Simulation summary

| Crystal | Space group | Case | Method | Remark | Result |
|---|---|---|---|---|---|
| the reaction BHF2* → BF2* + H* on Rh(111) | - | - | optB88-vdW//rev-vdW-DF2 | the same calculation in rev-vdW-DF2 missed its lab check; no saddle, as the path falls straight to the products; a reactant or product has no intact minimum | energy of the proposed path's top relative to the gas-phase reactant -0.27 eV |
| 4H-silicon carbide | - | gallium dopant on a carbon site, on the 2b site with 4 Si neighbours at a mean 1.88 Å, in the growth that favours it most, with chemical potentials relative to the elements of 0 eV for Ga and -0.59 eV for C | r²SCAN with HSE06 band edges | not converged with the cell's size; an unsure finite-size correction; not checked against measurements | formation energy with Fermi level at valence band top (charge +3) 3.86 eV |
| carbon (C) | No. 227 | substitutional rhodium dopant | DD-RSH-CAM | - | distance from the Rh atom to its nearest neighbour, C (charge +1) 1.80 Å; displacement of the Rh atom from the lattice site (charge +1) 0.02 Å; distance from the Rh atom to its nearest neighbour, C (charge 0) 1.81 Å; displacement of the Rh atom from the lattice site (charge 0) 0.11 Å; distance from the Rh atom to its nearest neighbour, C (charge -1) 1.80 Å; displacement of the Rh atom from the lattice site (charge -1) 0.25 Å |
| surface reaction SiCl2OCH3_ads → CH3O_ads + SiCl2_ads on NbSi2(10-12), Si termination | - | - | harmonic transition-state theory on r²SCAN+rVV10//rev-vdW-DF2 | the same calculation in rev-vdW-DF2 missed its lab check on barriers | log10 of the forward rate constant in s⁻¹ (200 °C) 6.8; log10 of the forward rate constant in s⁻¹ (300 °C) 7.9; log10 of the forward rate constant in s⁻¹ (400 °C) 8.7; log10 of the backward rate constant in s⁻¹ (300 °C, per site at unit coverages) 8.9 |
| molybdenum (Mo) | No. 229 | pair of substitutional titanium (replacing molybdenum) and interstitial oxygen atoms, 108-site supercell | PBEsol on rescaled r²SCAN geometries | not checked against measurements | binding energy (of the most stable configuration found, positive if they attract) 0.819 eV |
| DB_Si (Si2O back-bond configuration) with added H near the Al2O3/Si(001) interface | - | 0.6 Å into the Si from interface 1, the upper (001) face of Si against Al2O3 | HSE06 | one site in one model; a lower structure may be missing; this method missed its lab check | passivation reaction energy (negative if exothermic) exchanging atoms with H2 molecules (Fermi level at mid-gap of Si) -1.15 eV |
| CH2OH on Cu(111) | - | - | rev-vdW-DF2 | - | shortest bond from adsorbate C to surface Cu 2.11 Å; shortest bond from adsorbate O to surface Cu 2.23 Å; longest C-H bond length within the adsorbate 1.11 Å; C-O bond length within the adsorbate 1.46 Å; O-H bond length within the adsorbate 0.98 Å |
| β-silicon nitride | No. 176 | manganese dopant on a silicon site, in its lowest form at each charge | HSE06 | not checked against measurements | relaxation volume (charge -2, Fermi level at the valence band top) 11.8 Å³; relaxation volume (charge -2, Fermi level at the conduction band bottom) 7.4 Å³ |
| an O dangling bond (backed by one Hf) with F in place of the O near the interface of amorphous HfO2 on monolayer WS2 | - | 2.0 Å into the amorphous HfO2 from interface 1 | HISS | one site in one model; shallow levels aren't counted | stable charge across the gap of monolayer WS2 0.00 e |
| a-In–Ga–Zn–O with cation ratio In:Ga:Zn = 1:2:1 | - | O atom (bonded to 2 Ga and 1 Zn; 2.61 Å from the defect) at interstitial H (charge -1; as a hydroxyl; nearest metals Zn at 2.3 Å, Ga at 2.4 Å, Zn at 2.9 Å, In at 2.9 Å and Ga at 3.0 Å) | LAK on r²SCAN geometries | such values missed their lab check; a learned potential made the glass; metals trap two of the electrons, and in HSE06 such forms are almost never as stable as charge +1; includes a lasting rearrangement of the glass | quadrupole coupling C_Q of ¹⁷O 4.74 MHz |
| Ni5Al3 | No. 65 | atomic site-swapping disorder, long-range order parameter 0.76, where 1 is ordered and 0 random | PBEsol | a cell changed shape, which a film might not allow | typical distance from Al to the nearest Al 2.65 Å; typical distance from Al to the nearest Ni 2.40 Å; typical distance from Ni to the nearest Ni 2.47 Å |
| Co/Si-terminated CoSi2(110) with adsorbed SiCH2CHCH2 | - | - | RPBE//rev-vdW-DF2 | the same calculation in rev-vdW-DF2 missed its lab check | formation energy (against CH4(g), SiH4(g) and H2(g)) 2.80 eV |